First-principles data

Task: estimate the DFT-r2SCAN result for P_Si–N_O in hafnon (hafnium silicate) (lowest-energy configuration for each charge state) (remark: not checked against measurements).
Answer: defect relaxation volume in charge state -2 at E_F = E_VBM 8.3 Å^3, charge-state -2 relaxation volume, Fermi level pinned to the conduction band edge 0.3 Å^3, strain derivative of the defect formation energy, dE_f/dε, for biaxial tension in the (001) plane, q = -2, E_F at the VBM -46 meV/%, lowest slope of formation energy vs. tensile strain among defect orientations, uniaxial stress along [100], charge -2, Fermi level at the valence band maximum -25 meV/% and strain coefficient of the formation energy (tension positive) for uniaxial loading along [100] with free lateral relaxation, most positive over orientations, charge -2, Fermi level at E_V -19 meV/%

Task: estimate the DFT-r2SCAN result for V_Si–Se_Si in silicon (Si) (lowest-energy configuration for each charge state).
Answer: defect relaxation volume in charge state +1 at E_F = E_VBM -9.9 Å^3, charge-state +1 relaxation volume, Fermi level pinned to the conduction band edge -12.7 Å^3, minimum dE_f/dε over defect orientations for biaxial tensile strain in the (001) plane, q = +1, E_F at the VBM 28 meV/%, upper bound over defect orientations of the formation energy change per unit tensile biaxial strain in the (001) plane, charge +1, Fermi level at VBM 170 meV/%, lowest slope of formation energy vs. tensile strain among defect orientations, uniaxial stress along [110], charge +1, Fermi level at the valence band maximum -22 meV/% and strain coefficient of the formation energy (tension positive) for uniaxial loading along [110] with free lateral relaxation, most positive over orientations, charge +1, Fermi level at E_V 182 meV/%

Q: What does DFT-r2SCAN give for Cᵢ in titanium diboride (TiB₂) [#191] (alternative low-energy configuration, C coordinated to 2 B and 3 Ti, 1.61 Å from the closest B site of the defect-free lattice) (remark: rough, from a coarse k-mesh)?
A: The relaxation volume is 9.6 Å^3.

Task: estimate the DD-r2SCAN result for Ta_Hf–Sr_Hf in ferroelectric orthorhombic hafnium oxide (lowest-energy configuration for each charge state) (remark: not checked against measurements).
Answer: defect relaxation volume in charge state -1 at E_F = E_VBM 10.8 Å^3, charge-state -1 relaxation volume, Fermi level pinned to the conduction band edge 9.0 Å^3, strain derivative of the defect formation energy, dE_f/dε, for biaxial tension in the (001) plane, q = -1, E_F at the VBM -206 meV/% and ∂E_form/∂ε for [100] uniaxial loading with free lateral relaxation, tensile strain positive, charge -1, Fermi energy at the VBM -44 meV/%

Q: What does DFT-HSE06 give for Sc on Hf's site next to a vacancy of O in HfZrO4 [Pc] (an ordered alloy, in its lowest form at each charge) (remark: not checked against measurements)?
A: The defect relaxation volume in charge state +1 at E_F = E_VBM is 0.4 Å^3, the charge-state +1 relaxation volume, Fermi level pinned to the conduction band edge is 2.2 Å^3, the strain derivative of the defect formation energy, dE_f/dε, for biaxial tension in the (001) plane, q = +1, E_F at the VBM is 40 meV/% and the ∂E_form/∂ε for [100] uniaxial loading with free lateral relaxation, tensile strain positive, charge +1, Fermi energy at the VBM is 9 meV/%.

Q: What does DD-r2SCAN give for Ca on La's site next to F on O's site in rhombohedral LaAlO3 [R-3c] (in its lowest form at each charge) (remark: rough, as the host's stress is far from linear; depends on the cell's size; not checked against measurements)?
A: The defect relaxation volume in charge state +1 at E_F = E_VBM is -1.1 Å^3 and the charge-state +1 relaxation volume, Fermi level pinned to the conduction band edge is -2.5 Å^3.

Task: estimate the DFT-r2SCAN result for Oᵢ–In_Ga in beta-gallium oxide (lowest-energy configuration for each charge state) (remark: not checked against measurements).
Answer: defect relaxation volume in charge state -2 at E_F = E_VBM 15.4 Å^3, charge-state -2 relaxation volume, Fermi level pinned to the conduction band edge 1.0 Å^3, strain derivative of the defect formation energy, dE_f/dε, for biaxial tension in the (001) plane, q = -2, E_F at the VBM -207 meV/% and ∂E_form/∂ε for [100] uniaxial loading with free lateral relaxation, tensile strain positive, charge -2, Fermi energy at the VBM 52 meV/%

Q: What does DD-r2SCAN give for Y_Ge–N_O in quartz-type germanium dioxide (lowest-energy configuration for each charge state) (remark: the pair may not be bound; not checked against measurements)?
A: The defect relaxation volume in charge state -1 at E_F = E_VBM is 24.5 Å^3 and the charge-state -1 relaxation volume, Fermi level pinned to the conduction band edge is 16.9 Å^3.

Q: What does DFT-r2SCAN give for Zn_Ga–Mn_Ga in gallium nitride (GaN) (lowest-energy configuration for each charge state) (remark: not checked against measurements)?
A: The defect relaxation volume in charge state +1 at E_F = E_VBM is 0.2 Å^3, the charge-state +1 relaxation volume, Fermi level pinned to the conduction band edge is 5.9 Å^3, the strain derivative of the defect formation energy, dE_f/dε, for biaxial tension in the (001) plane, q = +1, E_F at the VBM is -35 meV/% and the ∂E_form/∂ε for [100] uniaxial loading with free lateral relaxation, tensile strain positive, charge +1, Fermi energy at the VBM is -12 meV/%.

Q: What does DFT-r2SCAN give for Sn_B in cubic boron arsenide (lowest-energy configuration for each charge state) (remark: not checked against measurements)?
A: The defect relaxation volume in charge state +1 at E_F = E_VBM is 25.1 Å^3, the charge-state +1 relaxation volume, Fermi level pinned to the conduction band edge is 24.0 Å^3, the strain derivative of the defect formation energy, dE_f/dε, for biaxial tension in the (001) plane, q = +1, E_F at the VBM is -339 meV/% and the ∂E_form/∂ε for [110] uniaxial loading with free lateral relaxation, tensile strain positive, charge +1, Fermi energy at the VBM is -167 meV/%.

Task: estimate the DFT-r2SCAN result for Sn_Si–P_Si in low quartz (silica) (lowest-energy configuration for each charge state) (remark: not checked against measurements).
Answer: Ω_rel at q = 0 16.7 Å^3

Task: estimate the DFT-r2SCAN result for Gaᵢ in wurtzite beryllium oxide [#186] (most stable configuration on the diffusion path) (remark: a rival form or path lies close; not checked against measurements).
Answer: defect relaxation volume in charge state +1 at E_F = E_VBM 20.5 Å^3 and charge-state +1 relaxation volume, Fermi level pinned to the conduction band edge 28.4 Å^3

Task: estimate the DFT-r2SCAN result for Al_Zr–Al_Zr in m-zirconia (lowest-energy configuration for each charge state) (remark: not checked against measurements).
Answer: defect relaxation volume in charge state -2 at E_F = E_VBM -3.8 Å^3, charge-state -2 relaxation volume, Fermi level pinned to the conduction band edge -4.0 Å^3, strain derivative of the defect formation energy, dE_f/dε, for biaxial tension in the (001) plane, q = -2, E_F at the VBM 246 meV/% and ∂E_form/∂ε for [100] uniaxial loading with free lateral relaxation, tensile strain positive, charge -2, Fermi energy at the VBM -38 meV/%

Q: What does DFT-r2SCAN give for one N atom captured by the Ir monovacancy in iridium oxide (IrO₂) [#136] (1 O neighboring N, with off-lattice displacement of host O) (remark: rough, from a coarse k-mesh)?
A: The relaxation volume is 1.3 Å^3.

Q: What does DFT-r2SCAN give for one N atom captured by the Al monovacancy in Ta₂AlC [#194] (nitrogen with 3 Al and 2 Ta in its coordination shell) (remark: rough, from a coarse k-mesh)?
A: The relaxation volume is 1.5 Å^3.

Task: estimate the DFT-r2SCAN result for Nᵢ in zircon-type ZrSiO₄ (most stable configuration on the diffusion path) (remark: not checked against measurements).
Answer: defect relaxation volume in charge state +3 at E_F = E_VBM 8.9 Å^3 and charge-state +3 relaxation volume, Fermi level pinned to the conduction band edge 22.1 Å^3

Q: What does DFT-PBEsol give for V_Si–S_Si in 4H-silicon carbide (most stable configuration on the diffusion path) (remark: a rival form or path lies close; not checked against measurements)?
A: The defect relaxation volume in charge state +1 at E_F = E_VBM is -9.5 Å^3 and the charge-state +1 relaxation volume, Fermi level pinned to the conduction band edge is -9.3 Å^3.

Task: estimate the DFT-HSE06 result for N_O–Hf_In in bixbyite indium oxide (lowest-energy configuration for each charge state) (remark: not checked against measurements).
Answer: Ω_rel at q = 0 0.6 Å^3, lowest (most negative or least positive) strain derivative of the formation energy among defect orientations, (001) biaxial tension, q = 0 -16 meV/%, largest (most positive or least negative) strain derivative of the formation energy among defect orientations, (001) biaxial tension, q = 0 1 meV/%, lowest slope of formation energy vs. tensile strain among defect orientations, uniaxial stress along [110], charge 0 -12 meV/% and strain derivative of the defect formation energy for uniaxial stress along [110] (tensile strain positive), charge state 0, maximum over defect orientations 6 meV/%

Q: What does DD-r2SCAN give for S_As–Mg_Ga in gallium arsenide (GaAs) (lowest-energy configuration for each charge state)?
A: The Ω_rel at q = 0 is 2.6 Å^3, the strain derivative of the formation energy in charge state 0 under tensile biaxial strain in the (001) plane is -14 meV/%, the lowest slope of formation energy vs. tensile strain among defect orientations, uniaxial stress along [110], charge 0 is -8 meV/% and the strain derivative of the defect formation energy for uniaxial stress along [110] (tensile strain positive), charge state 0, maximum over defect orientations is -6 meV/%.

Task: estimate the DFT-HSE06 result for Na_Zn–N_O in zinc oxide (ZnO) (lowest-energy configuration for each charge state) (remark: not checked against measurements).
Answer: defect relaxation volume in charge state -1 at E_F = E_VBM 6.7 Å^3, charge-state -1 relaxation volume, Fermi level pinned to the conduction band edge 4.1 Å^3, strain derivative of the defect formation energy, dE_f/dε, for biaxial tension in the (001) plane, q = -1, E_F at the VBM -90 meV/% and ∂E_form/∂ε for [100] uniaxial loading with free lateral relaxation, tensile strain positive, charge -1, Fermi energy at the VBM -25 meV/%

Task: estimate the DFT-PBEsol result for Clᵢ in cubic scandium oxide [#206] (most stable configuration on the diffusion path) (remark: a rival form or path lies close; not checked against measurements).
Answer: defect relaxation volume in charge state +1 at E_F = E_VBM 19.0 Å^3 and charge-state +1 relaxation volume, Fermi level pinned to the conduction band edge 20.0 Å^3

Q: What does DFT-r2SCAN give for Cuᵢ–Mg_Al in sapphire (alumina) (lowest-energy configuration for each charge state) (remark: not checked against measurements)?
A: The defect relaxation volume in charge state +1 at E_F = E_VBM is 13.7 Å^3 and the charge-state +1 relaxation volume, Fermi level pinned to the conduction band edge is 21.7 Å^3.

Task: estimate the DFT-HSE06 result for Nb_Ga in gallium phosphide (GaP) (lowest-energy configuration for each charge state) (remark: not checked against measurements).
Answer: Ω_rel at q = 0 7.5 Å^3, strain derivative of the formation energy in charge state 0 under tensile biaxial strain in the (001) plane -47 meV/% and formation energy change per unit tensile strain under [110] uniaxial stress, defect charge 0 -23 meV/%

Q: What does DFT-HSE06 give for Fe_Sn in rutile tin dioxide (lowest-energy configuration for each charge state) (remark: not checked against measurements)?
A: The defect relaxation volume in charge state +1 at E_F = E_VBM is -9.6 Å^3 and the charge-state +1 relaxation volume, Fermi level pinned to the conduction band edge is -0.8 Å^3.

Task: estimate the DFT-r2SCAN result for interstitial O next to a vacancy of Al in Al3Ni [Pnma] (vacancy on the 4c Al site).
Answer: relaxation volume in a 192-site supercell 6.3 Å^3, distance from the point-defect atom to the closest aluminum atom 1.78 Å, O–vacancy-centre distance 2.26 Å and Bader charge on the O point-defect atom -1.81 e

Task: estimate the DFT-HSE06 result for Se_Ge in germanium (Ge) (lowest-energy configuration for each charge state).
Answer: defect relaxation volume in charge state +1 at E_F = E_VBM 10.9 Å^3, charge-state +1 relaxation volume, Fermi level pinned to the conduction band edge 19.0 Å^3, strain derivative of the defect formation energy, dE_f/dε, for biaxial tension in the (001) plane, q = +1, E_F at the VBM -64 meV/% and ∂E_form/∂ε for [110] uniaxial loading with free lateral relaxation, tensile strain positive, charge +1, Fermi energy at the VBM -31 meV/%

Task: estimate the DFT-HSE06 result for V_La–Ca_La in A-type lanthanum oxide (most stable configuration on the diffusion path) (remark: the pair may not be bound; a rival form or path lies close; not checked against measurements).
Answer: defect relaxation volume in charge state -4 at E_F = E_VBM 10.6 Å^3 and charge-state -4 relaxation volume, Fermi level pinned to the conduction band edge 7.3 Å^3

Q: What does DFT-r2SCAN give for Br trapped at a vacancy of Ti in TiSi2 [Cmcm] (Br next to 8 Si) (remark: rough, from a coarse k-mesh)?
A: The relaxation volume is 18.6 Å^3.

Task: estimate the DFT-r2SCAN result for Ti_Zn in zinc telluride (ZnTe) (lowest-energy configuration for each charge state) (remark: not checked against measurements).
Answer: defect relaxation volume in charge state +1 at E_F = E_VBM 12.8 Å^3, charge-state +1 relaxation volume, Fermi level pinned to the conduction band edge 28.9 Å^3, minimum dE_f/dε over defect orientations for biaxial tensile strain in the (001) plane, q = +1, E_F at the VBM -42 meV/%, upper bound over defect orientations of the formation energy change per unit tensile biaxial strain in the (001) plane, charge +1, Fermi level at VBM -25 meV/%, lowest slope of formation energy vs. tensile strain among defect orientations, uniaxial stress along [110], charge +1, Fermi level at the valence band maximum -21 meV/% and strain coefficient of the formation energy (tension positive) for uniaxial loading along [110] with free lateral relaxation, most positive over orientations, charge +1, Fermi level at E_V -12 meV/%

Task: estimate the DFT-r2SCAN result for Be on Au's site in Au [Fm-3m] (remark: the same calculation in PBEsol missed its lab check).
Answer: relaxation volume -4.3 Å^3, biaxial strain coefficient of the formation energy, (111) plane, tensile strain positive 22 meV/%, minimum ∂E_form/∂ε over orientations, uniaxial tension along [100] with lateral relaxation -15 meV/% and strain sensitivity of the defect formation energy under [100] uniaxial tensile stress, signed maximum over orientations 12 meV/%

Task: estimate the DFT-r2SCAN result for V_O–B_Si in disilicon dinitride oxide (Si₂N₂O) [#36] (lowest-energy configuration for each charge state) (remark: not checked against measurements).
Answer: defect relaxation volume in charge state +1 at E_F = E_VBM -3.8 Å^3, charge-state +1 relaxation volume, Fermi level pinned to the conduction band edge 6.8 Å^3, strain derivative of the defect formation energy, dE_f/dε, for biaxial tension in the (001) plane, q = +1, E_F at the VBM 27 meV/% and ∂E_form/∂ε for [100] uniaxial loading with free lateral relaxation, tensile strain positive, charge +1, Fermi energy at the VBM 23 meV/%

Task: estimate the DFT-HSE06 result for C on N's site next to Mg on Si's site in β-Si3N4 [P63/m] (in its lowest form at each charge) (remark: not checked against measurements).
Answer: Ω_rel at q = 0 9.5 Å^3